When S grain-boundary diffusion in fcc Ir along the Σ5 (310)[001] symmetric tilt boundary is calculated with r2SCAN (remark: this method missed its lab check), the segregation energy relative to the most stable site in bulk Ir (negative = favourable) is -2.05 eV. We ran r2SCAN on diffusion of In along the Ir(111)–α-quartz SiO$_2$(0001) coincidence boundary, SiO$_2$ being O-terminated (13:4 heterointerface supercell, azimuthal angle 13.9°, misfit strain of -0.4% and -0.4% accommodated in SiO$_2$) (remark: this method missed its lab check; an idealized interface; metastable, as the host can rebuild around the defect) and found that its segregation energy relative to the most stable site in bulk Ir (negative = favourable) is -1.99 eV.